DFT results

| Crystal | Symmetry | Case | Method | Remark | low-field Hall coefficient R$_0$ for H ∥ a at T = 295 K [×10⁻¹⁰ m³/C] | Ordinary R$_H$ at 295 K (H ∥ b, low-field limit, negative if electron-like) [×10⁻¹⁰ m³/C] | Ordinary Hall resistivity per unit field ρ$_H$/B at 295 K for weak B along c (negative for electron-like conduction) [×10⁻¹⁰ m³/C] | Orientationally averaged weak-field ordinary Hall coefficient at 295 K [×10⁻¹⁰ m³/C] |
|---|---|---|---|---|---|---|---|---|
| CaCuIn$_2$ | Cmcm | r²SCAN geometry, a < c < b setting | r2SCAN+SOC + Boltzmann transport with a constant mean free path | the same calculation in r2SCAN missed its lab check | -3.79 | 3.32 | 2.51 | 0.681 |
| α-zirconium diantimonide | - | r²SCAN geometry, c < a < b setting | r2SCAN + Boltzmann transport with a constant relaxation time | this method missed its lab check on Hall coefficients for a constant mean free path; the mean Hall coefficient's sign depends on the scattering that is assumed; so anisotropic that a polycrystal's value can lie far from the mean | -18.4 | -10.2 | -56.2 | -28.2 |